Simulation summary

When a short-circuited Cr(001)/BaTiO$_3$(001)/Cr(001) capacitor with a tetragonal P4mm film (17 cation planes thick, ending in TiO2, bcc Cr strained to fit the film, abrupt single-domain model, planes counted from the interface that the polarization points away from) is calculated with r2SCAN+rVV10 (remark: not checked against measurements), the local cation–anion polar displacement normal to the interface at cation plane 1 is 0.08 angstrom, the local cation–anion polar displacement normal to the interface at cation plane 2 is 0.09 angstrom, the local cation–anion polar displacement normal to the interface at cation plane 3 is 0.09 angstrom, the local cation–anion polar displacement normal to the interface at cation plane 4 is 0.09 angstrom, the local cation–anion polar displacement normal to the interface at cation plane 5 is 0.10 angstrom and the local cation–anion polar displacement normal to the interface at cation plane 6 is 0.08 angstrom. We ran r2SCAN+rVV10 on a shorted HfO$_2$-based FeCAP (Pca21 phase, (111) orientation) with VN(111) electrodes terminated by vanadium (thickness 6 cation planes, NaCl-type VN strained to the film, abrupt single-domain model, cubic fluorite as the polarization reference, plane index starting at the interface that P points away from) (remark: not checked against measurements; the electrode is strained by up to 7.3%; an electrode reconstructed) and found that its local cation–anion polar displacement normal to the interface at cation plane 1 is 0.21 angstrom, its local cation–anion polar displacement normal to the interface at cation plane 2 is 0.18 angstrom, its local cation–anion polar displacement normal to the interface at cation plane 3 is 0.17 angstrom, its local cation–anion polar displacement normal to the interface at cation plane 4 is 0.17 angstrom, its local cation–anion polar displacement normal to the interface at cation plane 5 is 0.17 angstrom and its local cation–anion polar displacement normal to the interface at cation plane 6 is 0.13 angstrom. We ran r2SCAN+rVV10 on a shorted capacitor of polar (Pca21) Hf0.5Zr0.5O2 (111) between Ru(0001) electrodes (6 cation planes thick, ordered alloy, at -1% biaxial strain, hcp Ru strained to fit the film, abrupt single-domain model, polarization counted from cubic fluorite, planes counted from the interface that the polarization points away from) (remark: not checked against measurements) and found that its local cation–anion polar displacement normal to the interface at cation plane 1 is 0.17 angstrom, its local cation–anion polar displacement normal to the interface at cation plane 2 is 0.19 angstrom, its local cation–anion polar displacement normal to the interface at cation plane 3 is 0.19 angstrom, its local cation–anion polar displacement normal to the interface at cation plane 4 is 0.19 angstrom, its local cation–anion polar displacement normal to the interface at cation plane 5 is 0.19 angstrom and its local cation–anion polar displacement normal to the interface at cation plane 6 is 0.24 angstrom. When a wurtzite Al$_{0.67}$Sc$_{0.33}$N(0001) film sandwiched between two Pt(111) electrodes under short-circuit boundary conditions (8 cation planes thick, ordered alloy with zigzag chains of the rarer cation, at +1% biaxial strain, fcc Pt strained to fit the film, abrupt single-domain model, planes counted from the interface that the polarization points away from) is calculated with r2SCAN+rVV10 (remark: not checked against measurements), the local cation–anion polar displacement normal to the interface at cation plane 1 is 0.41 angstrom, the local cation–anion polar displacement normal to the interface at cation plane 2 is 0.48 angstrom, the local cation–anion polar displacement normal to the interface at cation plane 3 is 0.48 angstrom, the local cation–anion polar displacement normal to the interface at cation plane 4 is 0.47 angstrom, the local cation–anion polar displacement normal to the interface at cation plane 5 is 0.48 angstrom and the local cation–anion polar displacement normal to the interface at cation plane 6 is 0.47 angstrom. When a wurtzite-type Al$_{0.67}$Sc$_{0.33}$N(0001) capacitor with Ti-terminated TiN(111) electrodes at zero bias (8 cation planes thick, ordered alloy with zigzag chains of the rarer cation, at +2% biaxial strain, rock-salt TiN strained to fit the film, abrupt single-domain model, planes counted from the interface that the polarization points away from) is calculated with r2SCAN+rVV10 (remark: not checked against measurements), the local cation–anion polar displacement normal to the interface at cation plane 1 is 0.59 angstrom, the local cation–anion polar displacement normal to the interface at cation plane 2 is 0.47 angstrom, the local cation–anion polar displacement normal to the interface at cation plane 3 is 0.47 angstrom, the local cation–anion polar displacement normal to the interface at cation plane 4 is 0.47 angstrom, the local cation–anion polar displacement normal to the interface at cation plane 5 is 0.48 angstrom and the local cation–anion polar displacement normal to the interface at cation plane 6 is 0.48 angstrom. When a ferroelectric o-phase (Pca21) Hf$_{0.5}$Zr$_{0.5}$O$_2$ (001) layer between two grounded W (110) contacts (8 cation planes thick, ordered alloy, bcc W strained to fit the film, abrupt single-domain model, polarization counted from cubic fluorite, with Nb in place of all the outermost cations and 1/2 O added for each outermost cation at its top interface, polarized away from the top interface, planes counted from the interface that the polarization points away from) is calculated with r2SCAN+rVV10 (remark: not checked against measurements), the local cation–anion polar displacement normal to the interface at cation plane 1 is 0.05 angstrom, the local cation–anion polar displacement normal to the interface at cation plane 2 is 0.29 angstrom, the local cation–anion polar displacement normal to the interface at cation plane 3 is 0.30 angstrom, the local cation–anion polar displacement normal to the interface at cation plane 4 is 0.31 angstrom, the local cation–anion polar displacement normal to the interface at cation plane 5 is 0.31 angstrom and the local cation–anion polar displacement normal to the interface at cation plane 6 is 0.31 angstrom. When a short-circuited Pd(001)/BaTiO$_3$(001)/Pd(001) capacitor with a tetragonal P4mm film (16 cation planes thick, ending in TiO2 below and BaO above, fcc Pd strained to fit the film, abrupt single-domain model, polarized toward the top interface, reached by spontaneous reversal from the opposite polarity, planes counted from the interface that the polarization points away from) is calculated with r2SCAN+rVV10 (remark: not checked against measurements), the local cation–anion polar displacement normal to the interface at cation plane 1 is 0.11 angstrom, the local cation–anion polar displacement normal to the interface at cation plane 2 is 0.12 angstrom, the local cation–anion polar displacement normal to the interface at cation plane 3 is 0.15 angstrom, the local cation–anion polar displacement normal to the interface at cation plane 4 is 0.13 angstrom, the local cation–anion polar displacement normal to the interface at cation plane 5 is 0.15 angstrom and the local cation–anion polar displacement normal to the interface at cation plane 6 is 0.13 angstrom. We ran r2SCAN+rVV10 on tetragonal (P4mm) PbTiO$_3$(001) sandwiched between SrO-terminated SrRuO$_3$(001) electrodes under short-circuit conditions (17 cation-containing layers counted from one interface to the other in the polarization direction, TiO$_2$ facing the electrodes, film at -2% equibiaxial strain, cubic SrRuO$_3$ perovskite strained into registry with it, atomically abrupt, monodomain) (remark: not checked against measurements) and found that its local cation–anion polar displacement normal to the interface at cation plane 1 is 0.32 angstrom, its local cation–anion polar displacement normal to the interface at cation plane 2 is 0.34 angstrom, its local cation–anion polar displacement normal to the interface at cation plane 3 is 0.30 angstrom, its local cation–anion polar displacement normal to the interface at cation plane 4 is 0.34 angstrom, its local cation–anion polar displacement normal to the interface at cation plane 5 is 0.30 angstrom and its local cation–anion polar displacement normal to the interface at cation plane 6 is 0.34 angstrom. When a shorted capacitor of wurtzite Al0.67Sc0.33N (0001) between Rh-ended RhAl(001) electrodes (8 cation planes thick, ordered alloy with zigzag chains of the rarer cation, CsCl-type RhAl strained to fit the film, abrupt single-domain model, planes counted from the interface that the polarization points away from) is calculated with r2SCAN+rVV10 (remark: not checked against measurements; the electrode is strained by up to 5.3%), the local cation–anion polar displacement normal to the interface at cation plane 1 is 0.43 angstrom, the local cation–anion polar displacement normal to the interface at cation plane 2 is 0.47 angstrom, the local cation–anion polar displacement normal to the interface at cation plane 3 is 0.47 angstrom, the local cation–anion polar displacement normal to the interface at cation plane 4 is 0.47 angstrom, the local cation–anion polar displacement normal to the interface at cation plane 5 is 0.47 angstrom and the local cation–anion polar displacement normal to the interface at cation plane 6 is 0.47 angstrom. When a ferroelectric o-phase (Pca21) ZrO$_2$ (111) layer between two grounded Ru (0001) contacts (6 cation planes thick, hcp Ru strained to fit the film, abrupt single-domain model, polarization counted from cubic fluorite, polarized from bottom to top, with one O vacancy in the outermost layer at the top interface, one per 46 Å², neutral cell, planes counted from the interface that the polarization points away from) is calculated with r2SCAN+rVV10 (remark: not checked against measurements), the local cation–anion polar displacement normal to the interface at cation plane 1 is 0.16 angstrom, the local cation–anion polar displacement normal to the interface at cation plane 2 is 0.18 angstrom, the local cation–anion polar displacement normal to the interface at cation plane 3 is 0.17 angstrom, the local cation–anion polar displacement normal to the interface at cation plane 4 is 0.17 angstrom, the local cation–anion polar displacement normal to the interface at cation plane 5 is 0.18 angstrom and the local cation–anion polar displacement normal to the interface at cation plane 6 is 0.22 angstrom. We ran r2SCAN+rVV10 on a wurtzite GaN(0001) film sandwiched between two Al(111) electrodes under short-circuit boundary conditions (8 cation planes thick, fcc Al strained to fit the film, single domain, planes counted from the interface that the polarization points away from) (remark: not checked against measurements; an electrode reconstructed; an interface reacted) and found that its local cation–anion polar displacement normal to the interface at cation plane 1 is 3.47 angstrom, its local cation–anion polar displacement normal to the interface at cation plane 2 is 0.64 angstrom, its local cation–anion polar displacement normal to the interface at cation plane 3 is 0.64 angstrom, its local cation–anion polar displacement normal to the interface at cation plane 4 is 0.64 angstrom, its local cation–anion polar displacement normal to the interface at cation plane 5 is 0.64 angstrom and its local cation–anion polar displacement normal to the interface at cation plane 6 is 0.64 angstrom. When a slab of hexagonal wurtzite Al$_{0.86}$Sc$_{0.14}$N(0001) in contact on both sides with the (0001) surface of short-circuited ruthenium electrodes (8 cation planes thick, ordered alloy with zigzag chains of the rarer cation, hcp Ru strained to fit the film, abrupt single-domain model, planes counted from the interface that the polarization points away from) is calculated with r2SCAN+rVV10 (remark: not checked against measurements), the local cation–anion polar displacement normal to the interface at cation plane 1 is 0.55 angstrom, the local cation–anion polar displacement normal to the interface at cation plane 2 is 0.56 angstrom, the local cation–anion polar displacement normal to the interface at cation plane 3 is 0.56 angstrom, the local cation–anion polar displacement normal to the interface at cation plane 4 is 0.56 angstrom, the local cation–anion polar displacement normal to the interface at cation plane 5 is 0.56 angstrom and the local cation–anion polar displacement normal to the interface at cation plane 6 is 0.56 angstrom. We ran r2SCAN+rVV10 on a wurtzite-type AlN(0001) capacitor with O-terminated IrO$_2$(101) electrodes at zero bias (8 cation planes thick, rutile IrO2 strained to fit the film, single domain, polarized from bottom to top, with one N moved from the film's outermost layer into the electrode at the bottom interface, one per 50 Å², neutral cell, planes counted from the interface that the polarization points away from) (remark: not checked against measurements; an electrode reconstructed; the vacancy moved or changed its form; the defect is spread over several sites) and found that its local cation–anion polar displacement normal to the interface at cation plane 1 is 0.79 angstrom, its local cation–anion polar displacement normal to the interface at cation plane 2 is 0.58 angstrom, its local cation–anion polar displacement normal to the interface at cation plane 3 is 0.58 angstrom, its local cation–anion polar displacement normal to the interface at cation plane 4 is 0.58 angstrom, its local cation–anion polar displacement normal to the interface at cation plane 5 is 0.58 angstrom and its local cation–anion polar displacement normal to the interface at cation plane 6 is 0.58 angstrom. When a short-circuited Cu(001)/PbZr$_{0.5}$Ti$_{0.5}$O$_3$(001)/Cu(001) capacitor with a tetragonal P4mm film (17 cation planes thick, ending in (Zr,Ti)O2, ordered alloy, fcc Cu strained to fit the film, abrupt single-domain model, planes counted from the interface that the polarization points away from) is calculated with r2SCAN+rVV10 (remark: not checked against measurements), the local cation–anion polar displacement normal to the interface at cation plane 1 is 0.34 angstrom, the local cation–anion polar displacement normal to the interface at cation plane 2 is 0.39 angstrom, the local cation–anion polar displacement normal to the interface at cation plane 3 is 0.33 angstrom, the local cation–anion polar displacement normal to the interface at cation plane 4 is 0.43 angstrom, the local cation–anion polar displacement normal to the interface at cation plane 5 is 0.33 angstrom and the local cation–anion polar displacement normal to the interface at cation plane 6 is 0.44 angstrom. We ran r2SCAN+rVV10 on a shorted capacitor of wurtzite AlN (0001) between Ag(110) electrodes (8 cation planes thick, fcc Ag strained to fit the film, abrupt single-domain model, planes counted from the interface that the polarization points away from) (remark: not checked against measurements; the electrode is strained by up to 7.0%; an electrode reconstructed) and found that its local cation–anion polar displacement normal to the interface at cation plane 1 is 0.54 angstrom, its local cation–anion polar displacement normal to the interface at cation plane 2 is 0.56 angstrom, its local cation–anion polar displacement normal to the interface at cation plane 3 is 0.56 angstrom, its local cation–anion polar displacement normal to the interface at cation plane 4 is 0.56 angstrom, its local cation–anion polar displacement normal to the interface at cation plane 5 is 0.56 angstrom and its local cation–anion polar displacement normal to the interface at cation plane 6 is 0.57 angstrom. We ran r2SCAN+rVV10 on tetragonal (P4mm) BaTiO$_3$(001) sandwiched between SrO-terminated SrRuO$_3$(001) electrodes under short-circuit conditions (17 cation planes thick, ending in TiO2, cubic perovskite SrRuO3 strained to fit the film, abrupt single-domain model, with Zr in place of all the outermost cations at its top interface, polarized away from the top interface, planes counted from the interface that the polarization points away from) (remark: not checked against measurements) and found that its local cation–anion polar displacement normal to the interface at cation plane 1 is 0.23 angstrom, its local cation–anion polar displacement normal to the interface at cation plane 2 is 0.08 angstrom, its local cation–anion polar displacement normal to the interface at cation plane 3 is 0.10 angstrom, its local cation–anion polar displacement normal to the interface at cation plane 4 is 0.10 angstrom, its local cation–anion polar displacement normal to the interface at cation plane 5 is 0.11 angstrom and its local cation–anion polar displacement normal to the interface at cation plane 6 is 0.09 angstrom.